We ran DFT-PBEsol on InAl5P6 (P3m1, #156) (on the lattice of InAl5As6) and found that its theoretical smallest direct gap is 1.439 eV.

We ran DFT-r2SCAN on C15 Mg2La (Fd-3m, #227) and found that its lattice constant a is 8.783 Å, its density is 3.676 g/cm³ and its mean distance to the nearest neighbour is 3.284 Å. Experiment gives it a = 8.73 Å (C15) and a density of 3.677 g/cm³.

When ZrPt3S4Se4 (P2/m, #10) is calculated with rVV10, the formation energy is -0.6 eV per atom.

We ran PBE+D3(BJ) on ordered InTe0.5Se0.25S0.25 (P3m1, #156) (P3m1 order with 12% unlike pairs) and found that its density is 5.438 g/cm³, its mean distance to the nearest neighbour is 2.724 Å, its lattice constant a is 4.148 Å and its lattice constant c is 33.84 Å.